Calculated properties

Formula  Symmetry  Case  Method  Remark  Change in the rigid work of separation per Cu atom (from the pure crystal's) [eV]  Peak traction (in rigid separation, estimated at r2SCAN's peak opening) [GPa]  Relative change in the peak traction (from the pure crystal's, estimated at r2SCAN's peak opening) [%]
TiN  Fm-3m  cleavage through a sheet of Cu on Ti sites in the (100) plane, 2.79 Cu per nm² or 1 per 4 primitive cells of the plane, neutral cell, cut between atomic planes 2.12 Å apart, with Ti and N outermost on both sides  PBEsol on rescaled r2SCAN geometries  not checked against measurements  -0.56  30.5  -9.0